Computed values

crystal  system  theory  remark  ⁶⁷Zn quadrupole coupling constant (C_Q) [MHz]
low-density a-InGaZnO4 (ρ = 4.75 g/cm³)  Zn atom (bonded to 4 O; 3.38 Å from the defect) at an O vacancy holding one H (charge -1; as H on metal; the missing O was bonded to 1 In, 2 Ga and 1 Zn; nearest metals Ga at 1.9 Å, Ga at 2.2 Å, In at 2.3 Å, Ga at 2.9 Å and Zn at 3.0 Å)  LAK on r²SCAN geometries  such values missed their lab check; a learned potential made the glass; metals trap two of the electrons, and in HSE06 such forms are almost never as stable as charge +1  18.5